Calculated properties

r2SCAN+rVV10 predicts that the reaction P-O + HCl → P-Cl + H-O of one molecule with one P-O bond in borophosphosilicate glass with three B and two P to 14 Si (modelled as Si28B6P4O75) (at one 1.57 Å bond picked as typical, with the attacked P bonded to 4 O, and the leaving O to 1 P and 1 Si at an angle of 123° to the bond, at the transition state) (remark: the glass is a bond-switching model) has a Bader atomic charge Q of the attacked phosphorus centre of 3.50 e, an AIM charge on the departing oxygen atom of -1.48 e, a net atomic charge of the molecule's Cl from Bader analysis of -0.58 e and a Bader charge of the transferred hydrogen of 0.64 e.